Computed values

LAK on r2SCAN geometries run on amorphous In-Zn oxide (In:Zn = 1:2), O atom (bonded to 1 In and 3 Zn; 2.85 Å from the defect) at an O vacancy (charge 0; the missing O was bonded to 2 In and 1 Zn; nearest metals Zn at 1.6 Å, In at 1.7 Å, In at 1.8 Å, In at 3.3 Å and Zn at 3.6 Å) (remark: such values missed their lab check; a learned potential made the glass) finished: oxygen-17 quadrupolar coupling C_Q = -1.22 MHz
HSE06 on r2SCAN geometries run on amorphous In-Zn mixed oxide with a molar In-to-Zn ratio of 5:1, O atom (bonded to 4 In; 3.32 Å from the defect) at an O vacancy holding one H (charge +1; as H on metal; the missing O was bonded to 3 In; nearest metals In at 2.0 Å, In at 2.0 Å, In at 2.2 Å, Zn at 3.3 Å and In at 3.6 Å) (remark: such values missed their lab check; a learned potential made the glass) finished: oxygen-17 quadrupolar coupling C_Q = 3.12 MHz
HSE06 on r2SCAN geometries run on amorphous In-Ga mixed oxide with a molar In-to-Ga ratio of 1:5, O atom (bonded to 2 In and 2 Ga at 1.91 to 2.43 Å), pristine structure from quench run 8 (remark: such values missed their lab check; a learned potential made the glass) finished: oxygen-17 quadrupolar coupling C_Q = -3.09 MHz
r2SCAN run on In-Ga-Zn oxide (amorphous, 2:1:1 metal atomic ratio), O atom (bonded to 3 In and 1 Zn; to 3 In without the defect; 2.57 Å from the defect) at an O vacancy with one H 2.6 Å away (charge -1; as H on metal; the missing O was bonded to 1 In, 1 Ga and 2 Zn; the metals nearest to the vacant site are Ga at 1.6 Å, In at 1.7 Å, Zn at 2.2 Å, Zn at 2.3 Å and Zn at 3.6 Å) (remark: such values missed their lab check; a learned potential made the glass; metals trap two of the electrons, and in HSE06 such forms are almost never as stable as charge +1) finished: oxygen-17 quadrupolar coupling C_Q = 4.03 MHz, EFG tensor asymmetry = 0.82
r2SCAN run on amorphous In-Ga-Zn oxide (In:Ga:Zn = 2:3:1), O atom (bonded to 1 In and 2 Ga at 1.91 to 2.11 Å), defect-free, quenched sample 8 (remark: such values missed their lab check; a learned potential made the glass) finished: oxygen-17 quadrupolar coupling C_Q = 4.89 MHz, EFG tensor asymmetry = 0.21
r2SCAN run on amorphous Ga-Zn mixed oxide with a molar Ga-to-Zn ratio of 2:1, O atom (bonded to 3 Ga at 1.87 to 1.92 Å) (the higher in coupling of 2 such), pristine structure from quench run 7 (remark: such values missed their lab check; a learned potential made the glass) finished: oxygen-17 quadrupolar coupling C_Q = 5.93 MHz, EFG tensor asymmetry = 0.27
HSE06 on r2SCAN geometries run on In-Ga-Zn oxide (amorphous, 2:1:3 metal atomic ratio), O atom (bonded to 1 In, 1 Ga and 1 Zn; 3.61 Å from the defect) at interstitial H (charge +1; as a hydroxyl; nearest metals Ga at 2.4 Å, In at 2.5 Å, Zn at 2.6 Å, Zn at 2.7 Å and In at 3.2 Å) (remark: such values missed their lab check; a learned potential made the glass; includes a lasting rearrangement of the glass) finished: oxygen-17 quadrupolar coupling C_Q = 5.02 MHz
LAK on r2SCAN geometries run on In-Ga-Zn oxide (amorphous, 1:3:6 metal atomic ratio), O atom (bonded to 2 Ga and 2 Zn; to 2 Ga and 1 Zn without the defect; 2.80 Å from the defect) at an O vacancy (charge 0; the missing O was bonded to 2 Ga and 1 Zn; nearest metals Ga at 1.0 Å, Ga at 2.0 Å, Zn at 2.4 Å, Zn at 3.1 Å and Zn at 3.6 Å) (remark: such values missed their lab check; a learned potential made the glass) finished: oxygen-17 quadrupolar coupling C_Q = -3.72 MHz